Computed values

Task: estimate the HSE06 hybrid DFT result for red zinc diphosphide.
Answer: magnetization M 0.00 μB/atom

Q: What does r2SCAN+rVV10 give for AgSnF6 (space group P-1)?
A: The magnetization M is 0.00 μB/atom.